Simulation summary

rhombohedral potassium fluoroboratoberyllate in R32, no. 155
functional: r2SCAN
formation energy from the elements: -3.04 eV/atom

Na2MoO3(SeO3) in P213
functional: r2SCAN+U
formation energy from the elements: -1.79 eV/atom

AgCu(NO2)2 in C2/m
functional: r2SCAN
formation energy from the elements: -0.19 eV/atom

tetragonal cesium sodium silver chloride Cs2NaAgCl6 in I4/mmm, no. 139, NSP calculation
functional: r2SCAN+rVV10
formation energy from the elements: -1.58 eV/atom